CpH adsorbed on bare Ru(0001), coverage 0.99 per nm², intact | vdW-DF2 (remark: the same calculation in r2SCAN+rVV10 missed its lab check) | adsorption energy, negative when adsorption is favourable: -1.00 eV
HfCp2Cl2 adsorbed on dried amorphous SiO2, with strained, exposed Si and 1.4 free OH per nm², non-dissociative adsorption, θ = 0.69 nm⁻² | rev-vdW-DF2//r2SCAN+rVV10 (remark: the same calculation in r2SCAN+rVV10 missed its lab check; one small patch, and a learned potential made the glass; the surface is metastable, as it has a lower form) | adsorption energy, negative when adsorption is favourable: -0.97 eV
CF₂ adsorbate on a bare silicon (100) substrate, p(2×2) buckled-dimer surface, non-dissociative adsorption, θ = 0.85 nm⁻² | RPBE-D3//r2SCAN+rVV10 (remark: the same calculation in r2SCAN+rVV10 missed its lab check) | adsorption energy, negative when adsorption is favourable: -2.08 eV
SiF₄ precursor or reactant on an unpassivated α-Al₂O₃(0001) surface, non-dissociative adsorption, θ = 0.73 nm⁻² | HSE06-D3//r2SCAN+rVV10 (remark: not checked against measurements; partly dissociated, with a bond stretched by over 18%; a bond of the surface opens) | adsorption energy, negative when adsorption is favourable: -2.20 eV
pyridine adsorbed on amorphous HfO2 with 6.7 OH per nm², coverage 0.84 per nm², intact | ωB97M-V//r2SCAN+rVV10 (remark: not checked against measurements; one small patch, and a learned potential made the glass) | adsorption energy, negative when adsorption is favourable: -1.47 eV
MoO2 adsorbed on Mo(110) precovered with 7.1 C per nm², 1.12 nm² cell | rev-vdW-DF2 (remark: this method missed its lab check on clean surfaces; the surface itself rearranges; the layer rearranges into a higher form than its reference, and a lower one may exist; the layer has a lower arrangement that the search missed; the search may have missed a lower arrangement of the layer; may include a further rebuilding of the surface) | surface binding energy of the adsorbate, Eb (negative if bound): -7.39 eV
HfBr₄ on the TiN(111) surface with a full monolayer of O substituting for the next N layer, non-dissociative adsorption, θ = 1.08 nm⁻² | vdW-DF2 (remark: not checked against measurements; an idealized termination) | adsorption energy, negative when adsorption is favourable: -0.48 eV